Computed values

Compound	System	Theory	Remark	Shortest Sn-Al distance from the solute [Å]	Shortest Sn-Cu distance from the solute [Å]	Shortest Sn-C distance from the solute [Å]	Voronoi atomic volume of segregated Sn [Å^3]
Cu-site Sn at the Al-terminated θ-CuAl2(001)–BLG coincidence interface	most stable solute position, coverage one atom per 1.08 nm², 3:20 matching of surface cells, rotation 15°, graphene strain 3.5% and -0.4%	r2SCAN+rVV10	an idealized interface, with no sites tried inside the graphene	2.69	3.25	3.52	21.0